DFT results

Calculations on the nearest metal to an H on metal at an O vacancy holding one H (charge -1; with two electrons trapped on metals) in amorphous InGaZnO4 of low density (4.75 g/cm³) with LAK ΔSCF on r²SCAN geometries (remark: not checked against measurements; a learned potential made the glass; without the cell's charged background, about 0.2 eV higher per unit of positive charge; most sites may ionize in a larger cell; some sites include a lasting rearrangement of the glass; most sites are probably less stable than at charge +1) yield a core-level Ga 2p binding-energy shift (relative to its element's mean in the defect-free film, mean over 16 sites where that is Ga) of -0.12 eV, a core-level Ga 2p binding-energy shift (relative to its element's mean in the defect-free film, lowest of 16 sites where that is Ga) of -0.58 eV and a core-level Ga 2p binding-energy shift (relative to its element's mean in the defect-free film, highest of 16 sites where that is Ga) of 0.60 eV.